Simulation summary

K3NaOBr2 in I4mm, no. 107 by rSCAN (remark: doubtful: it includes the strain energy of another functional's geometry) -> formation energy referenced to the I4/mmm phases of K4OBr2 and Na4OBr2 44.97 meV per atom